Simulation summary

* clean TiN(100) versus amorphous HfO2 with a surface OH density of 6.7 per nm², initial uptake of MoO2Cl2 after the inhibitor 3-hexyne (100 Pa; a full layer wherever it stays), precursor partial pressure 10 Pa: transition-state theory on rev-vdW-DF2//r²SCAN+rVV10 (no better than guessing on published processes) (remark: this method missed its lab check on sticking probabilities; first steps on ideal surfaces, not a film's selectivity; one patch of a glass that a learned potential made; this approach missed its lab check on selectivity; uptake on TiN(100) is rough) base-10 logarithm of the TiN(100)-to-HfO2 uptake rate ratio at 250 °C 0.0, base-10 logarithm of the TiN(100)-to-HfO2 uptake rate ratio at 400 °C 0.1, base-10 logarithm of the TiN(100)-to-HfO2 uptake rate ratio at 550 °C 0.4